Computed values

We ran HSE06 on tetragonal CsCdBi [No. 129] (under +1.8% shear between [100] and [001]) and found that its theoretical band gap is 0.0 eV.
We ran DD-RSH-CAM on BaCF [C2/m] (+1.2% biaxial strain in the (001) plane) and found that its theoretical minimum direct band gap is 6.774 eV.
We ran r2SCAN on tetragonal SrLiZn [No. 129] and found that its softest optical mode frequency at q = 0 (negative if unstable) is 66.55 cm⁻¹.
When trigonal Mg4PbSiO8 [No. 156] is calculated with WC, the theoretical band gap is 2.0 eV.